Q: What does PBEsol (partly with r2SCAN force constants) + T-matrix and Boltzmann transport give for Ga on B's site in cubic BAs (space group F-43m) (neutral, 1e20 defects/cm³) (remark: the same calculation in r2SCAN missed its lab check)?
A: The mean phonon-defect scattering rate from the mass change alone (1.5 THz) is 0.18 ns⁻¹, the mean phonon-defect scattering rate from the mass change alone (2 THz) is 0.66 ns⁻¹, the mean phonon-defect scattering rate from the mass change alone (3 THz) is 6.2 ns⁻¹, the mean phonon-defect scattering rate from the mass change alone (4 THz) is 41 ns⁻¹, the mean phonon-defect scattering rate from the mass change alone (6 THz) is 18 ns⁻¹ and the mean phonon-defect scattering rate from the mass change alone (8 THz) is 11 ns⁻¹.

Task: estimate the PBEsol (partly with r2SCAN force constants) + T-matrix and Boltzmann transport result for a substitutional Mg impurity at the Ga site in zinc blende gallium(III) phosphide (space group F$\bar{4}$3m, #216) (charge -1, no free-carrier scattering, 1e20 defects/cm³) (remark: the same calculation in r2SCAN missed its lab check on dopants that give free carriers).
Answer: mean phonon-defect scattering rate from the mass change alone (0.5 THz) 0.0046 ns⁻¹, mean phonon-defect scattering rate from the mass change alone (1 THz) 0.078 ns⁻¹, mean phonon-defect scattering rate from the mass change alone (1.5 THz) 0.45 ns⁻¹, mean phonon-defect scattering rate from the mass change alone (2 THz) 1.8 ns⁻¹ and mean phonon-defect scattering rate from the mass change alone (3 THz) 22 ns⁻¹